Computed values

spinel magnesium gallate (space group Fd-3m), neutral V_Mg, 28-site supercell by revPBE → cell spin magnetic moment 2 μB, largest local magnetic moment (spin contribution) 0.393 μB